lanthanum yttrium oxide (LaYO3) in R-3, at 6 GPa; HSE; theoretical energy gap: 5.56 eV
Ni-Pd-Au-Al compound NiPd3Au3Al in C222; r²SCAN; ΔE relative to the C2/c configuration: -9.905 meV atom⁻¹